First-principles data

rev-vdW-DF2 gives SiHN(CH₃)₂ adsorbed at the Si-terminated (011) face of MnP-structured RhSi, with axes b < a < c a net Bader charge on the adsorbate of 0.25 e, a work function change on adsorption (one adsorbate per 1.58 nm²) of -0.66 eV and a highest harmonic wavenumber of the adsorbate of 3014 cm-1.
r2SCAN+rVV10 gives H₂S adsorption on GaN(0001) with Cl coverage of three quarters relative to the top Ga atoms (adsorbed as the whole molecule, 0.95 per square nanometre) (remark: the slab has an unscreened polarization field; a bond of the surface opens) a net Bader charge on the adsorbate of 0.16 e and a vacuum level shift on adsorption of 0.11 eV.
rev-vdW-DF2 gives SiCl₃ on Si-terminated Mo₅Si₃(110) (remark: some starts fell apart, so it may be short-lived) a net Bader charge on the adsorbate of -0.41 e, a work function change on adsorption (one adsorbate per 1.01 nm²) of 0.39 eV and a highest harmonic wavenumber of the adsorbate of 485 cm-1.
rev-vdW-DF2 gives CH3C(C)CHCCH3 adsorbed on Ru(0001) a net Bader charge on the adsorbate of -0.81 e, a work function change on adsorption (one adsorbate per 1.02 nm²) of -0.87 eV and a highest harmonic wavenumber of the adsorbate of 3007 cm-1.